| formula | system | functional | remark | result |
|---|---|---|---|---|
| α-cristobalite SiO₂(101) at a single-silanol coverage of 4.9 groups/nm² | etch step (*O)Si(CH3)3 + H2O(g) → *OH + Si(CH3)3(OH)(g) (H2O breaking the last Si-O back bond), supercell cross-section 1.63 nm² | transition-state theory on HSE06-D3(BJ)//r2SCAN+rVV10 with a CCSD(T) cluster correction | r2SCAN+rVV10 missed its lab check on barriers | decadic logarithm of the barrier-crossing frequency per vacant site in s⁻¹ from the gas at 1 Torr and 25 °C -20.6; decadic logarithm of the barrier-crossing frequency per vacant site in s⁻¹ from the gas at 1 Torr and 250 °C -11.3; decadic logarithm of the barrier-crossing frequency per vacant site in s⁻¹ from the gas at 1 Torr and 600 °C -6.3; log10 of the rate constant in s⁻¹ for reaction from the adsorbed state at 25 °C -18.1; log10 of the rate constant in s⁻¹ for reaction from the adsorbed state at 250 °C -5.1; log10 of the rate constant in s⁻¹ for reaction from the adsorbed state at 600 °C 1.8 |
| a-HfO₂ with 6.7 F/nm² | ligand transfer F* + SOCl2 → Cl* + SOFCl, which hands Cl to a top Hf atom (originally bonded to 5 F and 1 O), 1.19 nm^2 surface supercell | transition-state theory on rev-vdW-DF2//r2SCAN+rVV10 | r2SCAN+rVV10 missed its lab check on barriers; a higher saddle may lie on the way; a lower path may exist; one patch of a glass that a learned potential made; the barrier may be largely the molecule's release from another site; the surface is metastable, as it has a lower form | common logarithm of the reaction frequency per free site in s⁻¹ at 150 °C, gas supplied at 1 Torr -4.6; common logarithm of the reaction frequency per free site in s⁻¹ at 250 °C, gas supplied at 1 Torr -3.5; common logarithm of the reaction frequency per free site in s⁻¹ at 350 °C, gas supplied at 1 Torr -2.8; log10 of the rate constant (s⁻¹) from the adsorbed state at 150 °C -0.3; log10 of the rate constant (s⁻¹) from the adsorbed state at 250 °C 2.2; log10 of the rate constant (s⁻¹) from the adsorbed state at 350 °C 3.9 |